{"formula": "La₄ScTe₇", "sg": "Cm", "xc": "r2SCAN+rVV10", "plasma energy [eV]": 1.58, "root mean square (RMS) electron velocity on the Fermi surface [×10⁵ m/s]": 4.25, "ρλ [×10⁻¹⁶ Ω m²]": 86.0, "minimum plasma frequency [eV]": 0.65, "max. plasma freq. [eV]": 2.46, "resistivity scaling figure of merit ρλ for the best axis [×10⁻¹⁶ Ω m²]": 37.1}
{"formula": "CaNi₂Si", "sg": "Cmcm", "xc": "r2SCAN meta-GGA", "V_zz(Ca) [×10²¹ V/m²]": -2.96, "η_Q(Ca)": 0.93, "magnitude of the Ca quadrupole coupling constant [MHz]": 2.92, "highest NQR transition frequency for Ca [MHz]": 0.568, "V_zz(Ni) [×10²¹ V/m²]": 3.88, "η_Q(Ni)": 0.62}
{"formula": "As₄Co₃La₂Ru", "sg": "P-4m2", "xc": "r2SCAN meta-GGA", "V_zz(La) [×10²¹ V/m²]": -1.56, "η_Q(La)": 0.82, "magnitude of the La quadrupole coupling constant [MHz]": 7.78, "highest NQR transition frequency for La [MHz]": 1.55, "V_zz(Ru) [×10²¹ V/m²]": -2.65, "η_Q(Ru)": 0.03}
{"formula": "Ba₂NiO₆Tc", "sg": "R-3m", "xc": "r2SCAN+U shifted to the HSE06 gap", "long-wavelength limit of the optical refractive index n_∞": 2.80, "electronic contribution to the dielectric constant": 7.84, "refractive index at 589 nm": 1.92, "optical birefringence (λ → ∞)": 0.211, "birefringence value (Δn) at λ = 589 nm": 0.226, "absorption threshold for vertical transitions at α = 1 μm⁻¹ [eV]": 1.38}
{"formula": "Ag₈InSn₂", "sg": "C2/m", "xc": "r2SCAN meta-GGA", "Ag 4d orbital occupancy per atom": 9.8, "barycentre of the filled part of the Ag 4d band referenced to the Fermi energy [eV]": -4.99, "In 5s orbital occupancy per atom": 1.5, "barycentre of the filled part of the In 5s band referenced to the Fermi energy [eV]": -5.78, "In 5p orbital occupancy per atom": 2.5, "barycentre of the filled part of the In 5p band referenced to the Fermi energy [eV]": -2.85}
{"formula": "Ga₃Ge₂La₃Rh", "sg": "P-62m", "xc": "r2SCAN meta-GGA", "V_zz(Ga) [×10²¹ V/m²]": -9.46, "η_Q(Ga)": 0.09, "magnitude of the Ga quadrupole coupling constant [MHz]": 39.1, "highest NQR transition frequency for Ga [MHz]": 19.6, "V_zz(Ge) [×10²¹ V/m²]": -14.6, "η_Q(Ge)": 0.00}
{"formula": "Cs2CuRuCl6", "sg": "P-3m1", "xc": "r2SCAN+rVV10", "plasma energy [eV]": 0.30, "root mean square (RMS) electron velocity on the Fermi surface [×10⁵ m/s]": 0.85, "ρλ [×10⁻¹⁶ Ω m²]": 525, "minimum plasma frequency [eV]": 0.22, "max. plasma freq. [eV]": 0.42, "resistivity scaling figure of merit ρλ for the best axis [×10⁻¹⁶ Ω m²]": 309}
{"formula": "FeGe₄Ni₁₅", "sg": "P4/mmm", "xc": "r2SCAN with spin–orbit coupling", "μ₀M_spin [T]": 0.36}
{"formula": "InO₆TaV", "sg": "C2/c", "xc": "r2SCAN+U", "Pugh's ratio B/G": 2.22, "longitudinal wave speed c_L [km/s]": 6.39, "shear sound velocity [km/s]": 3.39, "average acoustic velocity [km/s]": 3.79, "Debye characteristic temperature [K]": 500, "κ_ph,min [W/mK]": 1.4}
{"formula": "CrV₅W₂", "sg": "I4/mmm", "xc": "r2SCAN meta-GGA", "Bader volume averaged over V sites [Å3]": 11.3, "Bader volume averaged over W sites [Å3]": 19.8, "Bader volume averaged over Cr sites [Å3]": 13.8}
{"formula": "Pd3Pt2Ag3", "sg": "Immm", "xc": "r2SCAN meta-GGA", "ρ × λ (worst axis) [×10⁻¹⁶ Ω m²]": 11.8}
{"formula": "CdZn4O5", "sg": "I-4m2", "xc": "HSE06 hybrid DFT", "calculated E_g^dir [eV]": 1.89, "calculated fundamental gap including spin–orbit effects [eV]": 1.87}
{"formula": "NiO₄PtTl", "sg": "Imma", "xc": "r2SCAN+U", "volume per atom [Å³/atom]": 12.9}
{"formula": "C₂ClLa₂", "sg": "C2/c", "xc": "r2SCAN meta-GGA", "elastic stiffness constant C46 [GPa]": -11.5}
{"formula": "ThAu2Hg", "sg": "Fm-3m", "xc": "r2SCAN meta-GGA", "Hg 5d orbital occupancy per atom": 9.9, "barycentre of the filled part of the Hg 5d band referenced to the Fermi energy [eV]": -7.66}
{"formula": "Mo₆PbSe₈ Chevrel phase", "xc": "r2SCAN meta-GGA", "remark": "metallic, and in good metals electrons carry most of the heat", "Pugh's ratio B/G": 2.75, "longitudinal wave speed c_L [km/s]": 3.60, "shear sound velocity [km/s]": 1.78, "average acoustic velocity [km/s]": 2.00, "Debye characteristic temperature [K]": 214, "κ_ph,min [W/mK]": 0.51, "experiment": "Debye temperature 294 K"}